Simulation summary

wurtzite GaN [P63mc], In migration by the vacancy mechanism, path: the lowest for long-range travel within one plane, on Ga's site, paired with a vacancy of Ga, charge -3 by r2SCAN (remark: a rival form or path lies close; not checked against measurements) → lowest principal value of the elastic dipole difference, saddle point minus orientation-averaged ground state (positive = expansive) -11.8 eV, middle eigenvalue of ΔP = P_saddle − ⟨P_ground state⟩, with ⟨ ⟩ the average over orientations (positive for lattice expansion) -3.5 eV, maximum eigenvalue of the elastic dipole difference P_saddle − ⟨P_gs⟩, with ⟨ ⟩ the average over orientations (positive = expansive) 5.3 eV